Formula  Symmetry  Method  Remark  Enthalpy of mixing ΔH_mix from the P4/mmm end members Ni2CuIn and Co2CuIn [meV atom⁻¹]
CoNiCuIn  Pmmm  DFT-PBEsol  doubtful: the cell and its end members may not have kept one structure  20.32
CoNi3Cu2In2  Fmmm  DFT-PBEsol  doubtful: the cell and its end members may not have kept one structure  13.12